Calculations on Al(acac)(CH3)2 adsorbed on Ru(10-11) (acac: acetylacetonate) with rev-vdW-DF2 yield a nearest-neighbour Al_ads–Ru_surf distance of 2.55 Å, a nearest-neighbour C_ads–Ru_surf distance of 2.12 Å, a nearest-neighbour H_ads–Ru_surf distance of 1.89 Å, a nearest-neighbour O_ads–Ru_surf distance of 2.14 Å, a d_max(Al-C) within the adsorbate of 2.49 Å and a C–H bond length in the adsorbate of 1.18 Å. Calculations on Al(CH3)Cl2 adsorbed on the Al-terminated RuAl(100) surface with rev-vdW-DF2 yield a nearest-neighbour Al_ads–Ru_surf distance of 2.55 Å, a shortest Al_ads–Al_surf distance of 2.81 Å, a nearest-neighbour Cl_ads–Al_surf distance of 2.38 Å, an Al–C bond length in the adsorbate of 1.98 Å, a C–H bond length in the adsorbate of 1.10 Å and an Al–Cl bond length in the adsorbate of 2.35 Å.